Calculated properties

Ti2IrSi5 in C222, on the lattice of Ti2IrAl5 / rSCAN / density of states within about 0.2 eV of the Fermi level 0.533 states/eV per atom